We ran rev-vdW-DF2 on an ordered monolayer of the carboxylic acid C19H38O2 (R-COOH → RCOO* + ½ H2, R = octadecyl) on bare Cu(110) substrate (3.72 molecules per nm², 1 per cell) and found that its number of gauche bonds in the tails is 0 per cell, its mean number of bonds to the surface is 2 per molecule and its mean bond length from the molecule's O to the surface's Cu is 1.94 Å.
When a Co interstitial defect in zinc-blende ZnS (space group #216) is calculated with r²SCAN with HSE06 band edges (remark: a lower state may be missing; less sure for a partly filled d or f shell; the host's gap may be too narrow), the transition level above valence band (+2/+1) is 0.82 eV, the transition level below conduction band (+2/+1) is 2.55 eV, the transition level above valence band (+1/0) is 2.82 eV and the transition level below conduction band (+1/0) is 0.55 eV.
We ran r²SCAN ΔSCF on HSE06 geometries on an Al atom (bonded to 4 O at 1.77 to 2.01 Å and 1 N at 2.01 Å; bonded to the added N; 0.1 Å into the amorphous InGa3Zn2O8 from the interface) at N on O's site with added H (charge 0; 1.0 Å into the amorphous InGa3Zn2O8 from the interface) in a stack of amorphous Al2O3 on an amorphous InGa3Zn2O8 substrate (remark: atoms' shifts narrowly missed their lab check; one small model of the interface; the frozen core made Al's shifts 12% off in test molecules; includes this model's interface dipole) and found that its core-level Al 2p binding-energy shift (relative to the mean line inside the amorphous Al2O3 without the defect) is -0.10 eV.
When Al on Zr's site next to a vacancy of O in monoclinic ZrO2 (space group P21/c) (charge +2, spin 1/2, on the O site with 3 Zr at a mean 2.09 Å, about C1 symmetry, nucleus: O with 1 Al at 1.86 Å and 1 Zr at 2.15 Å, with the most spin) is calculated with r²SCAN on HSE06 geometries, the quadrupole coupling eQVzz/h of ¹⁷O is -11.4 MHz and the net spin on the atom (in its Voronoi cell) is 0.755 electrons.
We ran r²SCAN molecular dynamics on the recoil ejection of WCl from the surface of initially bare W(110), then modified (added Cl: 1.2 per nm²) (kick along the outward normal to the group WCl as a whole with ligands that it shared with its neighbours, which has 10 W-W and 2 Cl-W bonds to the surface and whose W lies 1.91 Å below the highest atom, 0.85 nm² cell at 0 K, one trajectory after a recoil of 11.95 eV) and found that its greatest force pulling the WCl back is 4.31 eV/Å, its rise of the WCl at the greatest force is 1.64 Å, its angle of its flight from the normal (as the WCl comes clear) is 18 degrees, its kinetic energy of its lateral motion (as the WCl comes clear) is 0.02 eV, its kinetic energy of its rotation and vibration (as the WCl comes clear) is 0.55 eV and its kinetic energy of the slab (as the WCl comes clear) is 0.67 eV.
When Co incorporated on the La sublattice in hexagonal lanthana (net spin 2 μB at charge -2 and 1 μB at charge -3) is calculated with HISS (remark: it has rearranged away from the named sites; a lower electronic state was found; the host also self-traps holes; such values missed their lab check), the vertical emission energy if radiative (hole capture at charge -3) is 4.47 eV.
We ran r2SCAN on a complex of B incorporated on the Ga sublattice and Sc incorporated on the Ga sublattice in wurtzite gallium nitride (charge 0, Cs symmetry, local vibrational mode: the 5th highest of 6, in a phonon gap) (remark: its lab check passed, but had no case like this) and found that its harmonic wavenumber is 447 cm-1, its harmonic wavenumber (¹⁰B in place of ¹¹B at the defect's B) is 449 cm-1 and its harmonic wavenumber (¹⁵N in place of ¹⁴N at an N 1.75 Å from the defect's B) is 438 cm-1.
We ran LAK ΔSCF on r²SCAN geometries on a Si atom (bonded to 2 O at 1.66 to 1.75 Å, 1 N at 1.90 Å and 1 Ti at 2.57 Å; 3.4 Å from the defect's centre; 2.0 Å into the amorphous SiO2 from the electrode's outer plane) at F on O's site (2.0 Å into the amorphous SiO2 from the electrode's outer plane) in a stack of TiN(001)/a-SiO2/TiN(001) MIM structure with 1.7 added oxygen atoms per nm² (remark: atoms' shifts narrowly missed their lab check; one small model of the interface; the oxide's binding energies are probably too high) and found that its core-level Si 2p binding energy (from the Fermi level, calibrated to one measured line) is 101.64 eV.
When a complex of a substitutional S atom and interstitial C in diamond (carbon) (charge +1, spin 1/2, about C1 symmetry, nucleus: C with 3 C at 1.33 to 1.47 Å and 1 S at 1.73 Å, part of the defect, 1.33 Å from the atom with the most spin) is calculated with HSE06, the principal ¹³C hyperfine value (smallest in size) is -23.8 MHz, the principal ¹³C hyperfine value (middle in size) is -25.6 MHz, the principal ¹³C hyperfine value (largest in size) is -32.7 MHz and the core-polarization part of the isotropic ¹³C hyperfine coupling is 2.08 MHz.
We ran r²SCAN+rVV10 on rescaled PBEsol geometries on the [1-10] step on the (110) surface of WSi2 (tungsten disilicide) (C11b structure, unreconstructed, one layer high, from the vicinal (2 2 -1) surface with terraces 15.6 Å wide, lowest-energy edge termination in PBEsol at midway chemical potentials, whose least coordinated atom is Si with 5 neighbours, with 1 more Si atom per period than the crystal and its terraces would have) (remark: this method missed its lab check; not converged with the slab's thickness or the k-mesh) and found that its step formation energy per period (chemical potentials midway between the pure elements' limits) is 2 meV and its step formation energy per length (chemical potentials midway between the pure elements' limits) is 0.4 meV/Å.
When Ge–Ge bond scission in GeH(OH)2-GeH3 (Ge cluster model) by aqueous OH⁻ in the presence of N(CH3)4⁺ (3 further explicit waters, etchant at 1 mol/L, its parts already together, associative path) is calculated with B3LYP-D4/C-PCM (remark: this method missed its lab check; ωB97M-V's barriers for Ge and SiGe are far above those from measured etch rates), the Gibbs energy rise at 25 °C (between the two points that set ωB97M-V's barrier) is 72.6 kJ/mol.
We ran HSE06 on r²SCAN geometries on an O atom (bonded to 3 In at 2.05 to 2.15 Å) in amorphous In-Ga oxide (In:Ga = 2:1) (defect-free, quenched sample 6) (remark: such values missed their lab check; a learned potential made the glass) and found that its quadrupole coupling C_Q of ¹⁷O is 5.01 MHz.
When the surface reaction O2(ad) → 2 O(ad) on Ru(0001) with coadsorbed CH3 (5.9 nm⁻²) (1.02 nm² cell) is calculated with harmonic transition-state theory on r²SCAN+rVV10//rev-vdW-DF2 (remark: the same calculation in rev-vdW-DF2 missed its lab check on clean surfaces' barriers; any barrier to entering the layer is left out), the log10 of the reaction probability per collision from the gas (300 °C, if the layer doesn't block it) is 0.0.
When the band of the rock of CH2 bonded to C and N (mixed with the rock of CH3 bonded to C; one mode per cell) at the reacting site after the step O-H* + (O)2Hf(NEtMe)2* → (O)3Hf(NEtMe)* + HNEtMe (earlier: Hf(NEtMe)4 binds at O-H and loses NEtMe as HNEtMe, then the grafted group loses NEtMe as HNEtMe to another O-H) on amorphous SiO2 with a surface OH density of 4.1 nm⁻² (1.5 nm² cell) is calculated with r²SCAN+rVV10 (remark: one small patch, and a learned potential made the glass; the product may have lower forms), the share of the named motion in the band is 47 %.
We ran PBEsol on r²SCAN geometries on one impact of a neutral 5 eV F atom on bare TiN(100) (incident along the normal, on a line that passes 1.08 Å from N at the top and 1.12 Å from Ti 0.2 Å below the top, slab at 0 K, at the moment of the greatest force on the projectile) (remark: not checked against measurements; one trajectory, not a mean) and found that its potential energy (relative to the slab at rest and the projectile far away) is 1.45 eV.
We ran rev-vdW-DF2 on Cu(cyclo[CCH2CH2CHCHCH2CH2CH])(hfac) adsorbed on Al/Cu-terminated θ-CuAl2(101) (hfac: hexafluoroacetylacetonate) (remark: this method missed its lab check) and found that its formation energy (against Cu(s), CH4(g), H2O(g), HF(g) and H2(g)) is 15.90 eV.
We ran HSE06 on r²SCAN geometries on an O atom (bonded to 3 In and 1 Ga at 1.95 to 2.24 Å) in amorphous mixed oxide of indium, gallium and zinc in the atomic proportions 3:1:1 (defect-free, quenched sample 6) (remark: such values missed their lab check; a learned potential made the glass) and found that its quadrupole coupling C_Q of ¹⁷O is -1.80 MHz.
We ran HSE06 on La on Si's site with added H near the interface of nitrided SiO2 on the polar faces of 4H-SiC (2.9 Å into the 4H-SiC from interface 1, the Si face, (0001), of 4H-SiC against nitrided SiO2) (remark: one site in one model) and found that its net spin moment (charge state +1) is 1 μB and its largest Hirshfeld spin of one atom, on C (charge state +1) is 0.32 μB.
When the Ga vacancy at the Ga-core Lomer dislocation in GaAs (gallium arsenide) (space group #216) (Burgers vector 1/2⟨110⟩, line along ⟨110⟩, glide plane (001), core structure: 5/7 ring, one defect per 16.0 Å of line) is calculated with HSE06 on r²SCAN geometries (remark: the same calculation in r2SCAN missed its lab check in Si; may be much too strong, as the cell's other dislocations add to the shear; includes the potential of a charged line, which depends on the cell; the crystal between the cell's cores is strongly sheared; a neighbour fills the vacancy at the core or in the bulk), the binding energy to the dislocation (positive if they attract, Fermi level 47% of the way up the gap, charge +3 at the core and -2 in the bulk) is 1.41 eV, the binding energy to the dislocation (positive if they attract, charge +3) is 2.69 eV, the binding energy to the dislocation (positive if they attract, charge -2) is 0.74 eV and the binding energy to the dislocation (positive if they attract, charge -3) is 0.49 eV.
We ran G0W0@ωB97X-D3(BJ)//ωB97X-D3(BJ) on gaseous Sn(OH)2 (name: dihydroxotin) (remark: not checked against measurements) and found that its binding energy of occupied level 2 (counted from the highest, with levels of like energy grouped) is 11.1 eV, its binding energy of occupied level 3 (counted from the highest, with levels of like energy grouped) is 11.8 eV, its binding energy of occupied level 4 (counted from the highest, with levels of like energy grouped) is 12.0 eV, its binding energy of occupied level 5 (counted from the highest, with levels of like energy grouped) is 13.4 eV, its binding energy of occupied level 6 (counted from the highest, with levels of like energy grouped) is 16.0 eV and its binding energy of occupied level 7 (counted from the highest, with levels of like energy grouped) is 17.2 eV.
We ran HSE06 on a Ga dangling bond (backed by three N) with Ge in place of the Ga near the interface of SiO2 on the polar faces of Al0.25Ga0.75N (0.5 Å into the Al0.25Ga0.75N from interface 1, the metal face, (0001), of Al0.25Ga0.75N against SiO2) (remark: one site in one model) and found that its net spin moment (charge state 0) is 0.00 μB, its length of the Ge atom's shortest bond, to N (charge state 0) is 2.075 Å and its intrinsic atomic orbital (IAO) charge of the Ge atom (charge state 0) is 0.70 e.
We ran RPBE at r²SCAN's lattice on Na incorporated on the In sublattice in bixbyite indium(III) oxide (space group #206) (charge 0, C2 symmetry, local vibrational mode: the only one, mainly a stretch of O-O) (remark: its lab check passed, but had no case like this) and found that its harmonic wavenumber is 778 cm-1.
When Nb diffusion via vacancies in RuAl (ruthenium aluminide) (space group #221) (on Al's site, paired with a vacancy of Al, rich limits set by the pure elements or spontaneous vacancies, ignoring other compounds) is calculated with r2SCAN (remark: this method missed its lab check; the vacancy wasn't relaxed in its final electronic state; diffusion in real samples may be far faster), the activation energy of diffusion with equilibrium vacancies (Ru-rich) is 6.25 eV and the activation energy of diffusion with equilibrium vacancies (Al-rich) is 7.68 eV.
We ran HSE06 on Y incorporated on the Hf sublattice in polar orthorhombic hafnia (space group #29) (charge +1, spin 1, about C1 symmetry, nucleus: Y with 7 O at 2.14 to 2.41 Å, part of the defect, 4.63 Å from the atom with the most spin) (remark: a lower, rearranged state exists; the defect's images may have set the spin's place; the electron may be partly the host's own; the isotropic part lacks core polarization) and found that its principal ⁸⁹Y hyperfine value (smallest in size) is 0.10 MHz, its principal ⁸⁹Y hyperfine value (middle in size) is -0.86 MHz and its principal ⁸⁹Y hyperfine value (largest in size) is -2.34 MHz.